With r2SCANh, we obtain for ordered Cs₀.₅K₀.₅MgSb₀.₂₅P₀.₇₅ in I4mm, #107 (on the lattice of Cs2K2Mg4SbAs3) a computed smallest direct gap of 2.021 eV. Calculations on Ba₂Ga₃Si in P6/mmm, #191 with MS-B86bl yield a density of states within about 0.4 eV of the Fermi level of 0.462 states/eV per atom and an energy of mixing from BaSi2 and BaGa2 in the P-3m1 structure of -30.19 meV/atom. With PBE0, we obtain for 3R-MoS₂ a computed band gap of 2.09 eV. Calculations on Sb2SSeTe in P21/m (+3% biaxial strain in the (010) plane, other dimensions held) with MACE-MPA-0+D3(BJ) (machine-learned potential) (remark: without LO-TO splitting) yield a highest zone-center phonon of 228 cm-1. With WC, we obtain for In₃PAsBi in Imm2, #44 (remark: doubtful: it includes the strain energy of another functional's geometry) a formation energy of -0.06 eV/atom. Calculations on La4CuIn3 in Pmm2 (+1% uniaxial strain along [010]) with DFT-r2SCAN yield a volume of 31.1 Å³/atom. Calculations on SrSe₄ in Cmmm, #65 with DFT-r2SCAN yield a density of 4.589 g/cm³, a mean distance to the nearest neighbour of 2.558 Å, a lattice constant a of 4.227 Å, a lattice constant b of 16.44 Å, a lattice constant c of 4.202 Å and a mean distance from the Se site to its first shell of neighbours of 2.395 Å. Calculations on CaLuNi₂As₂ in P3̄m1, #164 with PET-OMat-S (machine-learned potential) yield a volume of 18.5 Å³/atom. With DFT-HSE06, we obtain for KBTiO4 in I-4 a computed band gap of 5.79 eV. With r2SCAN+SOC, we obtain for AuCuGa2Te2Se2 in C2 an energy of mixing from AuCuGa2Te4 and AuCuGa2Se4 in the I-42m structure of 11.16 meV/atom. Calculations on CsTaTeO6 in P312 with AK13 yield a computed band gap of 2.96 eV. Calculations on Ga₃AlSb₃N in Pmm2, #25 with DFT-HSE06 (remark: without LO-TO splitting) yield a highest zone-center phonon of 516 cm-1. Calculations on ordered TaHfGe₀.₅Si₀.₅ in P4mm, #99 with PET-MAD-S 1.6 (machine-learned potential) yield a formation energy of -0.29 eV/atom. With AM05, we obtain for Au₂CdPbS₂Se₂ in Fmm2, #42 a volume of 26.6 Å³/atom. Calculations on Sr2Sc2O5 in C2/m (at 2.5 GPa) with DFT-r2SCAN yield a computed smallest direct gap of 3.962 eV. Calculations on 1T-NbTe₂ in P3̄m1, #164 (+1.5% uniaxial strain along [11-20]) with optB86b-vdW yield a density of states within about 0.2 eV of the Fermi level of 0.691 states/eV per atom, a mean Fermi velocity of 4.244 10⁵ m/s, an energy relative to the unstrained cell of 1.608 meV/atom and a uniaxial stress, positive in tension of 1.352 GPa. With DFT-HSE06, we obtain for BaIrRhO₆ in P312, #149 a lowest optical phonon at the zone centre (negative if imaginary) of 80.26 cm⁻¹. With vdW-DF-C09, we obtain for LaNiAl₄Ge₂ in R3̄m, #166 (+2% biaxial strain in the (0001) plane, other dimensions held) a density of states within about 0.2 eV of the Fermi level of 0.246 states/eV per atom. With DFT (LDA), we obtain for ZrAuCu in P6̄m2, #187 a volume of 15.9 Å³/atom. With SOGGA11, we obtain for MgBeGe2As4 in I-4 (on the lattice of MgBeSn2As4) a computed smallest direct gap of 0.376 eV. Calculations on ordered Ga₀.₅Al₀.₅P in R3̄m, #166 (+1% biaxial strain in the (0001) plane) with GFN1-xTB (tight binding) yield an energy relative to the unstrained cell of 1.392 meV/atom and a mean in-plane stress, positive in tension of 0.940 GPa. With PET-OMat-S (machine-learned potential), we obtain for YPtAuAg in I4̄m2, #119 (+0.5% uniaxial strain along [001]) (remark: without LO-TO splitting) a highest zone-center phonon of 181 cm-1. Calculations on BaGa2PbO6 in R-3 with DFT-HSE06 (remark: without LO-TO splitting) yield a highest zone-center phonon of 573 cm-1. Calculations on MgRh₂Al in P4/mmm, #123 with MACE-MPA-0 (machine-learned potential) yield an elastic constant C44 of 92.65 GPa, a Poisson's ratio (Hill average) of 0.253, a longitudinal speed of sound in a polycrystal of 5.902 km/s, a transverse speed of sound in a polycrystal of 3.395 km/s and an elastic Debye temperature of 461.5 K.